First-principles data

Task: estimate the transition-state theory on r2SCAN+rVV10 result for the reaction Mo(CO)6 → Mo(CO)5* + CO at a full inhibitor layer of butyltrihydroxysilane (bound by Si(nBu)(OH)3 + H* → SiC4H11O2* + H2O; 2.8 per nm²) on amorphous SiO2 with 4.1 OH per nm² (1.45 nm² cell, gas at 10 Pa) (remark: not checked against measurements; from a constrained structure, not a true saddle; one patch of a glass that a learned potential made; the slab has a lower form; with estimated vibrations).
Answer: base-10 logarithm of the per-site net rate in s⁻¹ at 150 °C, assuming no competing reactions -16.1, base-10 logarithm of the per-site net rate in s⁻¹ at 250 °C, assuming no competing reactions -12.8 and base-10 logarithm of the per-site net rate in s⁻¹ at 350 °C, assuming no competing reactions -10.6